First-principles data

compound  symmetry  case  functional  remark  result
pristine Al(111)  -  N atom (bonded to 2 C, and to Al of the surface) of intact adsorbed pyridine, at a coverage of 0.91/nm²  r2SCAN ΔSCF on r2SCAN+rVV10 geometries  not checked against measurements  core-level N 1s binding-energy shift (relative to N bonded to 2 C in gaseous pyridine, after adding the adsorbate-free surface's work function) -1.11 eV; initial-state part of the N 1s shift (relative to N bonded to 2 C in gaseous pyridine, after adding the adsorbate-free surface's work function) 2.58 eV; final-state (screening) part of the N 1s shift (relative to N bonded to 2 C in gaseous pyridine, after adding the adsorbate-free surface's work function) -3.69 eV
HN(CH3)2 adsorbed on Si-terminated IrSi(011) (axes b < a < c)  -  -  optB88-vdW//rev-vdW-DF2  the same calculation in rev-vdW-DF2 missed its lab check on binding energies  Gibbs adsorption energy within the harmonic approximation at 200 °C and 10 Pa -0.37 eV; Gibbs adsorption energy within the harmonic approximation at 300 °C and 10 Pa -0.12 eV; Gibbs adsorption energy within the harmonic approximation at 400 °C and 10 Pa 0.14 eV
SiO$_{2}$(101) (α-cristobalite, single SiOH: 4.9 nm⁻²)  -  C atom (in C2H2; bonded to H and C, and to Si of the surface) of reacted C2H2 (turned into C2H3O (with OH from the slab, on Si)), at a coverage of 0.61/nm²  PBEsol ΔSCF on r2SCAN+rVV10 geometries  not checked against measurements; other products may be lower  C 1s core-electron binding energy shift (ΔCEBE) from the C with bonded neighbours H and C in C$_{2}$H$_{2}$ vapour -1.82 eV
an isolated pair of neutral Cl and Ru atoms  -  lowest electronic state found, spin-unrestricted  scalar-relativistic r2SCAN  -  ⟨S²⟩(R = 1.2 Å) 3.76; ⟨S²⟩(R = 1.3 Å) 3.76; ⟨S²⟩(R = 1.4 Å) 3.76; ⟨S²⟩(R = 1.5 Å) 3.77; ⟨S²⟩(R = 1.6 Å) 3.77; ⟨S²⟩(R = 1.8 Å) 3.77
AlN  -  Mg on the Al site, charge 0, spin 1/2, about C3v symmetry, nucleus: Al with 4 N at 1.87 to 1.91 Å, 1.91 Å from the atom with the most spin, mean of 3 alike  r2SCAN on HSE06 geometries  the isotropic part lacks core polarization  isotropic component of the aluminum-27 hyperfine interaction -22.5 MHz; ²⁷Al dipolar hyperfine coupling b (A$_{∥}$ = a$_{iso}$ + 2b) 0.70 MHz
anatase TiO$_{2}$(001) hydroxylated to 4.7 terminal OH groups/nm²  -  C atom (in C5H16NSi, which has no bond to the surface; bonded to 3 H and Si; C-Si 1.86 Å) of reacted SiMe3(NMe2) (turned into C5H16NSi (with H from the slab, with no bond to the surface)), at a coverage of 0.78/nm²  r2SCAN on r2SCAN+rVV10 geometries  the real surface's full reconstruction is left out; other products may be lower  Q$_{Bader}$ of C (ground state) -0.73 e; Bader charge on C in the core-hole state, including the charge of the hole -1.40 e; extra electrons in the adsorbate's Bader volumes with the core hole relative to the ground state (overestimate of charge transfer) 0.06
2H-stacked MoSe$_{2}$ (P63/mmc) in which arsenic substitutes for 1.56% of the selenium atoms (impurity density 5.0×10²⁰ cm⁻³)  -  layered bulk, neutral dopants in a periodic supercell, undoped r2SCAN+rVV10 lattice parameters, without SOC  r2SCAN on r2SCAN+rVV10 geometries  the same calculation in HSE06 missed its lab check  optical m* (undoped host, RBA, same hole density p) 0.997 mₑ; unscreened plasma energy E$_{p}$ for an equal density of holes in the frozen band structure of the undoped crystal 0.835 eV
Al(CH$_{3}$)$_{3}$ on Mo(111)  -  -  detailed balance with unit sticking on rev-vdW-DF2  this method missed its lab check on binding energies; some starts fell apart, so it may be short-lived  log10 k$_{des}$ (s⁻¹) at 200 °C -13.4; log10 k$_{des}$ (s⁻¹) at 300 °C -7.7; log10 k$_{des}$ (s⁻¹) at 400 °C -3.8
reaction 3 IrCl(CO)3(g) + 13/2 SiH4(g) → Ir3Si5(s) + 3/2 SiCl2(g) + 9 CO(g) + 13 H2(g)  -  -  CCSD(T) with measured sublimation enthalpies and rev-vdW-DF2's formation energy of the solid  -  ΔH(298 K) of reaction -2.44 eV
elementary step CHCHCHC(ad) → CHCHC(ad) + CH(ad) on TiSi(210) terminated by Si atoms (axis order b < c < a)  -  -  harmonic transition-state theory on RPBE//rev-vdW-DF2  -  log10 k$_{f}$(200 °C) in s⁻¹ -4.4; log10 k$_{f}$(300 °C) in s⁻¹ -1.3; log10 k$_{f}$(400 °C) in s⁻¹ 0.9; log10 of the reverse rate constant in s⁻¹ at 300 °C, per site at unit coverages 2.8
hexagonal GaN  #186  hexagonal wurtzite, (0001)[1$\bar{1}$00] shear superimposed on a constant hydrostatic tensile preload of 2 GPa, other stresses relaxed, stress and strain zeroed after preloading  r2SCAN  -  normal strain ε$_{n}$ across the shear plane at γ = 1.4% 0.0 %; normal strain ε$_{n}$ across the shear plane at γ = 3.5% 0.0 %; normal strain ε$_{n}$ across the shear plane at γ = 7% 0.1 %; normal strain ε$_{n}$ across the shear plane at γ = 10.5% 0.2 %; normal strain ε$_{n}$ across the shear plane at γ = 14% 0.3 %; normal strain ε$_{n}$ across the shear plane at γ = 17.5% 0.5 %
bare NiAl(110)  -  O atom (bonded to H and O) of intact adsorbed H2O2, coverage 1.08 per nm²  PBEsol ΔSCF on r2SCAN+rVV10 geometries  its lab check passed, but had no case like this; at best metastable, as a reacted form is lower  O 1s BE (vs. E$_{F}$, one-point calibration to experiment) 531.59 eV
isolated slab with 6 metal-atom layers built from bulk P21/c ZrO$_{2}$ in the ($\bar{1}$11) orientation  -  clean surfaces, 2 La substituting for Zr and 1 O vacancy per 44 Å² cell, dopants in the subsurface (second) cation layer  r2SCAN+rVV10  not checked against measurements  reaction energy for La doping that consumes hexagonal La$_{2}$O$_{3}$ and yields monoclinic ZrO$_{2}$ 0.639 eV per La; doping-induced shift of the dopant-side vacuum level relative to the far-side vacuum level -0.73 eV
HfMoSi  Pnma  r2SCAN structure, axes b < a < c  LAK + Boltzmann transport with a constant relaxation time  the same calculation in r2SCAN missed its lab check on Hall coefficients for a constant mean free path; a component's sign depends on the scattering that is assumed  low-field ordinary Hall constant at 295 K for a field applied along the a direction (positive if hole-like) -1.10 ×10⁻¹⁰ m³/C; ordinary Hall coefficient R$_{0}$ at 295 K in a weak field parallel to b (negative for electron-like carriers) -7.83 ×10⁻¹⁰ m³/C; weak-field ordinary Hall constant at 295 K for a c-axis field (positive if hole-like) 4.07 ×10⁻¹⁰ m³/C; orientationally averaged weak-field ordinary Hall coefficient at 295 K -1.62 ×10⁻¹⁰ m³/C
SiClF$_{3}$(ads) → SiF$_{3}$(ads) + Cl(ads) on Si-terminated Mo$_{3}$Si(110)  -  -  rev-vdW-DF2  this method missed its lab check  energy barrier for the surface reaction from the adsorbed initial state 0.33 eV; apparent activation energy relative to the gas-phase reactant 0.06 eV
vacuum-separated Hf$_{0.5}$Zr$_{0.5}$O$_{2}$ (112) slab containing 8 cation planes and constructed from the tetragonal structure (space group P42/nmc)  -  cations ordered in alternating Hf and Zr planes, 3 HF added to each face of the 37 Å² surface cell, Miller indices for a 3.6 × 3.6 × 5.2 Å cell  LDA on r2SCAN+rVV10 geometries  not checked against measurements  parent bulk phase energy with the monoclinic (P21/c) bulk set to zero 84.7 meV per cation
diffusion of the Mo self-interstitial along the (112)[1-10] symmetric tilt grain boundary in C11b MoSi2  -  -  PBEsol  not checked against measurements  E$_{seg}$ relative to the same defect in bulk MoSi$_{2}$ (negative = bound) -6.21 eV
ferroelectric orthorhombic HfO$_{2}$  -  Lu on the Hf site, spin-polarized, total moment 2 μB at charge state +1 and 1 μB at charge state 0  HSE06  the same atoms are lower as another defect; from an extrapolated curve; such values missed their lab check  Franck–Condon relaxation energy in charge state +1 after a vertical transition from charge state 0 0.95 eV; dimensionless Huang–Rhys coupling constant S for the defect relaxing in charge state +1 from its charge 0 geometry 30
WSi2  I4/mmm  neutral W vacancy, rich limits set by the pure elements or spontaneous vacancies, ignoring other compounds  optB86b-vdW on r2SCAN geometries  not checked against measurements; may not be converged with the cell's size  W-rich formation energy 2.93 eV; Si-rich formation energy 2.01 eV
bare Cu(111) surface  -  (cyclopentadienyl)tris(dimethylamido)hafnium adsorbed on a full inhibitor layer of benzotriazole (bound by benzotriazole → C6H4N3* + ½ H2; 4.7 per nm²), less one molecule per cell,, at a gas pressure of 10 Pa, in a 1.48 nm² simulation cell  transition-state theory on optB88-vdW//r2SCAN+rVV10  not checked against measurements; with estimated vibrations  log10(θ) at adsorption-desorption equilibrium for the intact molecule, 250 °C, reactions ignored -6.0
(Al, Ta) co-doped rutile TiO$_{2}$ with 1 Al and 1 Ta on Ti sites in 8 formula units  -  pseudomorphic (110) film on SnO$_{2}$, lowest-energy arrangement identified, monoclinic Cm, parent rutile axes, a ≤ b  r2SCAN+rVV10  not checked against measurements; functionals give different space groups; for one orientation of the dopants; from finite fields, so perhaps 2-3% low  optical relative permittivity parallel to a 5.53; electronic dielectric constant ε$_{∞}$ along b 5.53; optical dielectric constant along the c axis 5.97
step from cyclo[C(C(CH)(CH$_{2}$))CCHC(CH$_{3}$)CHCH]* and O* (initial state) to cyclo[C(C(CH)(CH$_{2}$))CCHC(CH$_{2}$)CHCH]* and OH* (final state) on the Ru(10$\bar{1}$5) facet  -  -  rev-vdW-DF2  not checked against measurements  energy of reaction with all species adsorbed separately -0.03 eV
CH$_{3}$CH$_{2}$OH···Si(OH)(OSiH$_{3}$)$_{3}$ reactant complex on the gas-phase pathway to H$_{2}$O + Si(OSiH$_{3}$)$_{3}$(OCH$_{2}$CH$_{3}$)  -  singlet; second reactant: a molecular model of a lone silanol; surface modeled: silica  ωB97X-D3(BJ)  -  d(H–O) for the bond broken by the reaction 0.97 Å; Mayer bond order of the reaction's scissile H–O bond 0.96; d(Si–O) for the bond broken by the reaction 1.62 Å; Mayer bond order of the reaction's scissile Si–O bond 1.34; H–O distance (bond formed in the reaction) 3.14 Å; MBO of the H–O bond that forms in the reaction 0.00
C  Fd-3m  Na on C's site, neutral, 3 unpaired electrons, 1e20 defects/cm³  r2SCAN + T-matrix and Boltzmann transport  this method missed its lab check; leaves out scattering by the defect's spin or reorientation; rough, as a distortion around the defect is nearly unstable  lattice thermal conductivity at 300 K with a boundary scattering length of 20 nm 62.4 W/(m K); lattice thermal conductivity at 300 K with a boundary scattering length of 100 nm 172 W/(m K); lattice thermal conductivity at 300 K with a boundary scattering length of 1000 nm 360 W/(m K)